Crystal	Space group	System	Theory	Result
HfIn2 (010)	Cmmm	13.5 Å thick film	r2SCAN+SOC	electronic density of states near the Fermi level (within about 0.2 eV) 0.357 states/eV per atom
Pd6SnTe2	Cm	Ga-for-Sn substitution, substitution level 1/4	r2SCAN+SOC	electronic density of states near the Fermi level (within about 0.4 eV) 0.418 states/eV per atom
LaNiO3 (010)	C2/c	5.4 Å thick film	PBEsol	work function φ 5.36 eV
Hf3Pd2In3 (10-10)	P-62m	6.4 Å thick film	PBEsol	surface formation energy 1.89 J/m2